Simulation summary

* cubic perovskite rubidium trifluorocadmate: PET-MAD-S 1.6 (machine-learned potential) min. optical phonon freq. at Γ (imag. as negative) 66.69 cm⁻¹
* carbon (C), two-dimensional structure, -0.8% biaxial strain in its plane: r2SCAN min. optical phonon freq. at Γ (imag. as negative) 886.5 cm⁻¹
* magnesium tin nitride (MgSnN2) in P3m1: PBEsol min. optical phonon freq. at Γ (imag. as negative) 126.0 cm⁻¹
* HfPtS4 in P2/m, -1.5% uniaxial strain along [001]: MACE-MPA-0+D3(BJ) (machine-learned potential) min. optical phonon freq. at Γ (imag. as negative) 26.73 cm⁻¹